First-principles data

zinc-blende silicon carbide, native Si interstitial, 3C stacking, Q = +1 e, electron spin 1/2, symmetry ≈ Cs | PBEsol on HSE06 geometries (remark: this charge is never the stable one; the state is in doubt) | net spin magnetization summed over all C sites: 0.34 electrons | net spin magnetization summed over all Si sites: 0.66 electrons